| Compound | Space group | System | Functional | Remark | Direct non-radiative multiphonon capture cross-section for holes at room temperature, defect initially in charge state -1 [cm²] |
|---|---|---|---|---|---|
| ZnTe | F-43m | vacancy of Zn, net spin 0 μB at charge 0 and 1 μB at charge -1 | DD-r2SCAN + one-dimensional multiphonon theory with HSE06 coupling | the spin is unsure; one vibration describes it poorly; from an extrapolated curve; other routes probably dominate; such values missed their lab check badly, and real capture can be far faster | 2.6e-17 |